Calculated properties

## AlCo4 (space group I4/m)
r²SCAN results
ωp: 6.26 eV
Fermi velocity vF (rms): 5.19 ×10⁵ m/s
ρλ: 8.99 ×10⁻¹⁶ Ω m²
minimum plasma frequency: 6.07 eV
largest principal plasma frequency: 6.63 eV
resistivity–mean free path product along the best axis: 6.67 ×10⁻¹⁶ Ω m²

## Ga3Pd2RhSc3 (space group P-62m)
r²SCAN results
ωp: 3.08 eV
Fermi velocity vF (rms): 3.14 ×10⁵ m/s
ρλ: 18.1 ×10⁻¹⁶ Ω m²
minimum plasma frequency: 2.96 eV
largest principal plasma frequency: 3.13 eV
resistivity–mean free path product along the best axis: 17.8 ×10⁻¹⁶ Ω m²

## In2ZnIrBa (space group P4/mmm)
r²SCAN results
ωp: 2.96 eV
Fermi velocity vF (rms): 3.83 ×10⁵ m/s
ρλ: 23.8 ×10⁻¹⁶ Ω m²
minimum plasma frequency: 2.81 eV
largest principal plasma frequency: 3.25 eV
resistivity–mean free path product along the best axis: 21.0 ×10⁻¹⁶ Ω m²

## InBaGe2 (space group Pnma)
r²SCAN results
ωp: 2.30 eV
Fermi velocity vF (rms): 3.58 ×10⁵ m/s
ρλ: 36.2 ×10⁻¹⁶ Ω m²
minimum plasma frequency: 1.07 eV
largest principal plasma frequency: 3.58 eV
resistivity–mean free path product along the best axis: 16.0 ×10⁻¹⁶ Ω m²

## GaZnPtCo (space group F-43m)
r²SCAN results
ωp: 4.23 eV
Fermi velocity vF (rms): 6.46 ×10⁵ m/s
ρλ: 18.4 ×10⁻¹⁶ Ω m²

## ScZrAu (space group Cmcm)
r²SCAN results
ωp: 3.09 eV
Fermi velocity vF (rms): 3.13 ×10⁵ m/s
ρλ: 17.7 ×10⁻¹⁶ Ω m²
minimum plasma frequency: 2.50 eV
largest principal plasma frequency: 3.55 eV
resistivity–mean free path product along the best axis: 15.0 ×10⁻¹⁶ Ω m²

## Ag3Pt2Ba3 (space group Cmcm)
r²SCAN results
ωp: 2.23 eV
Fermi velocity vF (rms): 4.51 ×10⁵ m/s
ρλ: 47.3 ×10⁻¹⁶ Ω m²
minimum plasma frequency: 1.86 eV
largest principal plasma frequency: 2.60 eV
resistivity–mean free path product along the best axis: 34.3 ×10⁻¹⁶ Ω m²

## InCuHf4C2 (space group P-6m2)
r²SCAN results
ωp: 3.53 eV
Fermi velocity vF (rms): 3.64 ×10⁵ m/s
ρλ: 16.5 ×10⁻¹⁶ Ω m²
minimum plasma frequency: 1.89 eV
largest principal plasma frequency: 4.11 eV
resistivity–mean free path product along the best axis: 12.4 ×10⁻¹⁶ Ω m²

## Sn2Zr6Si (space group P-62m)
r²SCAN results
ωp: 2.66 eV
Fermi velocity vF (rms): 4.00 ×10⁵ m/s
ρλ: 28.0 ×10⁻¹⁶ Ω m²
minimum plasma frequency: 1.60 eV
largest principal plasma frequency: 4.01 eV
resistivity–mean free path product along the best axis: 12.1 ×10⁻¹⁶ Ω m²

## PuPaSe4 (space group P4/mmm)
r2SCAN+rVV10 results
ωp: 0.47 eV
Fermi velocity vF (rms): 1.46 ×10⁵ m/s
ρλ: 394 ×10⁻¹⁶ Ω m²
minimum plasma frequency: 0.46 eV
largest principal plasma frequency: 0.47 eV
resistivity–mean free path product along the best axis: 389 ×10⁻¹⁶ Ω m²

## Au4PdHf (space group C2/m)
r²SCAN results
ωp: 3.82 eV
Fermi velocity vF (rms): 5.65 ×10⁵ m/s
ρλ: 20.9 ×10⁻¹⁶ Ω m²
minimum plasma frequency: 3.58 eV
largest principal plasma frequency: 3.96 eV
resistivity–mean free path product along the best axis: 19.4 ×10⁻¹⁶ Ω m²

## MgTi (space group Cmme)
r²SCAN results
ωp: 3.47 eV
Fermi velocity vF (rms): 4.31 ×10⁵ m/s
ρλ: 20.9 ×10⁻¹⁶ Ω m²
minimum plasma frequency: 2.56 eV
largest principal plasma frequency: 3.94 eV
resistivity–mean free path product along the best axis: 15.4 ×10⁻¹⁶ Ω m²

## Al2Ni4Y3 (space group C2/m)
r²SCAN results
ωp: 3.58 eV
Fermi velocity vF (rms): 3.85 ×10⁵ m/s
ρλ: 16.0 ×10⁻¹⁶ Ω m²
minimum plasma frequency: 2.59 eV
largest principal plasma frequency: 4.67 eV
resistivity–mean free path product along the best axis: 10.3 ×10⁻¹⁶ Ω m²

## RhLaSrO4 (space group I4mm)
r²SCAN results
ωp: 0.53 eV
Fermi velocity vF (rms): 1.91 ×10⁵ m/s
ρλ: 399 ×10⁻¹⁶ Ω m²
minimum plasma frequency: 0.10 eV
largest principal plasma frequency: 0.65 eV
resistivity–mean free path product along the best axis: 276 ×10⁻¹⁶ Ω m²

## Mn2TaGa (space group Fm-3m)
r²SCAN results
ωp: 3.97 eV
Fermi velocity vF (rms): 3.53 ×10⁵ m/s
ρλ: 11.9 ×10⁻¹⁶ Ω m²
degree of transport spin polarisation: 14 %

## Ga6Cu6Hf (space group Immm)
r²SCAN results
ωp: 5.13 eV
Fermi velocity vF (rms): 7.99 ×10⁵ m/s
ρλ: 16.0 ×10⁻¹⁶ Ω m²
minimum plasma frequency: 4.94 eV
largest principal plasma frequency: 5.33 eV
resistivity–mean free path product along the best axis: 14.9 ×10⁻¹⁶ Ω m²

## SnAl4Ru5 (space group P4/mmm)
r²SCAN results
ωp: 6.62 eV
Fermi velocity vF (rms): 5.90 ×10⁵ m/s
ρλ: 7.93 ×10⁻¹⁶ Ω m²
minimum plasma frequency: 6.08 eV
largest principal plasma frequency: 6.87 eV
resistivity–mean free path product along the best axis: 7.05 ×10⁻¹⁶ Ω m²

## Sc4Pd2CuZn (space group R-3m)
r²SCAN results
ωp: 4.59 eV
Fermi velocity vF (rms): 4.85 ×10⁵ m/s
ρλ: 12.1 ×10⁻¹⁶ Ω m²
minimum plasma frequency: 4.55 eV
largest principal plasma frequency: 4.61 eV
resistivity–mean free path product along the best axis: 12.0 ×10⁻¹⁶ Ω m²

## Sn4CuNi3Sr2 (space group P-4m2)
r²SCAN results
ωp: 4.45 eV
Fermi velocity vF (rms): 5.72 ×10⁵ m/s
ρλ: 14.9 ×10⁻¹⁶ Ω m²
minimum plasma frequency: 3.45 eV
largest principal plasma frequency: 4.88 eV
resistivity–mean free path product along the best axis: 12.0 ×10⁻¹⁶ Ω m²

## AlGaRuCo (space group F-43m)
r²SCAN results
ωp: 5.07 eV
Fermi velocity vF (rms): 6.90 ×10⁵ m/s
ρλ: 13.5 ×10⁻¹⁶ Ω m²

## Au10CaBa (space group Pmmm)
r²SCAN results
ωp: 5.14 eV
Fermi velocity vF (rms): 8.06 ×10⁵ m/s
ρλ: 16.2 ×10⁻¹⁶ Ω m²
minimum plasma frequency: 4.06 eV
largest principal plasma frequency: 6.77 eV
resistivity–mean free path product along the best axis: 10.3 ×10⁻¹⁶ Ω m²

## Ca2Ba2Sb2F (space group I4/mmm)
r2SCAN+rVV10 results
ωp: 1.34 eV
Fermi velocity vF (rms): 1.95 ×10⁵ m/s
ρλ: 63.9 ×10⁻¹⁶ Ω m²
minimum plasma frequency: 1.11 eV
largest principal plasma frequency: 1.44 eV
resistivity–mean free path product along the best axis: 57.5 ×10⁻¹⁶ Ω m²

## Bi2AuPd2 (space group P4/mbm)
r²SCAN results
ωp: 4.49 eV
Fermi velocity vF (rms): 7.20 ×10⁵ m/s
ρλ: 18.2 ×10⁻¹⁶ Ω m²
minimum plasma frequency: 4.12 eV
largest principal plasma frequency: 5.15 eV
resistivity–mean free path product along the best axis: 14.6 ×10⁻¹⁶ Ω m²

## Sc2N (space group R-3m)
r²SCAN results
ωp: 2.57 eV
Fermi velocity vF (rms): 3.00 ×10⁵ m/s
ρλ: 23.6 ×10⁻¹⁶ Ω m²
minimum plasma frequency: 0.56 eV
largest principal plasma frequency: 3.12 eV
resistivity–mean free path product along the best axis: 16.0 ×10⁻¹⁶ Ω m²

## La2CaSrSe4 (space group P2/m)
r2SCAN+rVV10 results
ωp: 3.62 eV
Fermi velocity vF (rms): 5.70 ×10⁵ m/s
ρλ: 22.5 ×10⁻¹⁶ Ω m²
minimum plasma frequency: 3.15 eV
largest principal plasma frequency: 3.90 eV
resistivity–mean free path product along the best axis: 19.8 ×10⁻¹⁶ Ω m²

## AgCu4Pd (space group F-43m)
r²SCAN results
ωp: 6.17 eV
Fermi velocity vF (rms): 6.43 ×10⁵ m/s
ρλ: 9.95 ×10⁻¹⁶ Ω m²

## Ru2Y3Ge3 (space group Cmcm)
r²SCAN results
ωp: 2.16 eV
Fermi velocity vF (rms): 3.02 ×10⁵ m/s
ρλ: 34.0 ×10⁻¹⁶ Ω m²
minimum plasma frequency: 1.72 eV
largest principal plasma frequency: 2.79 eV
resistivity–mean free path product along the best axis: 21.8 ×10⁻¹⁶ Ω m²

## Re3Pr2Si5 (space group P4/mnc)
r²SCAN results
ωp: 1.69 eV
Fermi velocity vF (rms): 2.28 ×10⁵ m/s
ρλ: 41.7 ×10⁻¹⁶ Ω m²
minimum plasma frequency: 1.13 eV
largest principal plasma frequency: 2.46 eV
resistivity–mean free path product along the best axis: 20.4 ×10⁻¹⁶ Ω m²

## IrCoLaP2 (space group I-4m2)
r²SCAN results
ωp: 2.91 eV
Fermi velocity vF (rms): 3.17 ×10⁵ m/s
ρλ: 21.5 ×10⁻¹⁶ Ω m²
minimum plasma frequency: 2.78 eV
largest principal plasma frequency: 2.97 eV
resistivity–mean free path product along the best axis: 21.5 ×10⁻¹⁶ Ω m²

## NpB6 (space group Pm-3m)
r²SCAN results
ωp: 2.24 eV
Fermi velocity vF (rms): 2.74 ×10⁵ m/s
ρλ: 29.2 ×10⁻¹⁶ Ω m²

## NiO2F (space group C2221)
r2SCAN+U results
ωp: 1.56 eV
Fermi velocity vF (rms): 2.83 ×10⁵ m/s
ρλ: 58.1 ×10⁻¹⁶ Ω m²
minimum plasma frequency: 1.33 eV
largest principal plasma frequency: 1.67 eV
resistivity–mean free path product along the best axis: 51.2 ×10⁻¹⁶ Ω m²

## Cu4AgAu (space group F-43m)
r²SCAN results
ωp: 6.86 eV
Fermi velocity vF (rms): 8.97 ×10⁵ m/s
ρλ: 9.65 ×10⁻¹⁶ Ω m²